Formula & Symmetry & Case & Theory & Surface energy [J/m2] \\
\hline
(100)-oriented orthorhombic Zn₂HgMg₂Te₅ surface & Imm2, orthorhombic & 6.7 Å film & DFT-PBEsol & 0.32 \\